| Compound | Case | Method | Remark | Result |
|---|---|---|---|---|
| wurtzite AlN alloyed with Mg and Ge at 25% and 25% of the cation sites, respectively | stress-free, one quasi-random Al24Mg12Ge12N48 cell | r2SCAN+rVV10 | - | mean Z*_⊥(Al), perpendicular to c 2.57 e; average Born effective charge of Al, ∥ c 2.69 e; mean Z*_⊥(Mg), perpendicular to c 1.84 e; average Born effective charge of Mg, ∥ c 1.99 e; mean Z*_⊥(Ge), perpendicular to c 3.05 e; average Born effective charge of Ge, ∥ c 3.16 e |
| Ru(0001), with a full layer of H in fcc hollows | Si atom (in C6H19N2Si, which has no bond to the surface; bonded to 2 N and 2 C) of reacted SiMe2(NMe2)2 (turned into C6H19N2Si (with H from the slab, with no bond to the surface)), coverage 0.99 per nm² | r2SCAN ΔSCF on r2SCAN+rVV10 geometries | not checked against measurements; other products may be lower; the hole is probably overscreened in this small cell; a charge-transfer final state, so the main line may lie higher | core-level Si 2p3/2 binding-energy shift (relative to Si bonded to 2 N and 2 C in gaseous SiMe2(NMe2)2, after adding the adsorbate-free surface's work function) 2.12 eV; final-state (screening) part of the Si 2p3/2 shift (relative to Si bonded to 2 N and 2 C in gaseous SiMe2(NMe2)2, after adding the adsorbate-free surface's work function) -1.15 eV |
| ScBr3 + Al(CH3)2Cl → ScBr2Cl + Al(CH3)2Br (gas-phase ligand exchange) | - | r2SCAN-D4//ωB97X-D3(BJ) | not checked against measurements | ΔH of reaction at 298 K 2.2 kJ mol⁻¹ |
| wurtzite AlN alloyed with Zn and Zr at 8.33% and 8.33% of the cation sites, respectively | (0001) film at +2% biaxial strain, one quasi-random Al40Zn4Zr4N48 cell | r2SCAN+rVV10 | not checked against measurements | lattice parameter a 3.228 Å; lattice parameter c 4.936 Å |
| the gas-phase dissociation PH(iPr)⁺ (rearranged) → PH⁺ + iPr | - | ωB97M-V//ωB97X-D3(BJ) | not checked against measurements | 0 K dissociation energy 5.00 eV |
| formation of Ta(SiH2Br)Br4 from TaBr5 and SiH2 via gas-phase insertion | - | ωB97X-D3(BJ) | the bond is only partly broken in the product | Ta···Br separation in the product after cleavage of this bond 2.85 Å; Ta–Br Mayer bond order in the product (broken bond) 0.41; Ta-Si distance in the product (new bond) 2.56 Å; Mayer bond order between the newly bonded Ta and Si atoms in the product 0.87; Si-Br distance in the product (new bond) 2.28 Å; Mayer bond order between the newly bonded Si and Br atoms in the product 0.93 |
| a-Ta2O5 (4.7 OH/nm²) | inhibitor layer of butylphosphonic acid (bound by BuPO3H2 + OH* → PC4H10O3* + H2O), 1.27 nm² cell | ωB97M-V//r2SCAN+rVV10 | r2SCAN+rVV10 missed its lab check on layers' densities and losses; one patch of a glass that a learned potential made; sensitive to the site; the slab has a lower form | saturation coverage, until sites run out or further molecules gain over 1.2 eV less than the first 4.7 molecules per nm² |
| Ta(NtBu)(NEt2)3 adsorbed on Si(111), with one H on each top Si atom | coverage 0.65 per nm², intact | r2SCAN+rVV10 | - | Bader charge on the adsorbate (net, positive for electron loss) -0.02 e; adsorption-induced vacuum level shift -0.17 eV |